Calculated properties

## W2Ti2N3 (I4/mmm), neutral V_W defect, 35-atom cell
r2SCAN results
average outward displacement of the defect's nearest neighbors: -0.020 Å
maximum host-atom displacement: 0.138 Å

## Pt2Nb2Se3STe4, 2D sheet
r2SCAN results
remark: doubtful
work function: 4.50 eV

## Pd3C (R-3c)
PBEsol results
ΔHf: 0.13 eV atom⁻¹

## FeCo2Pt3Ni2 (P4mm), (110) surface, 9.4 Å film
r2SCAN results
work function: 4.95 eV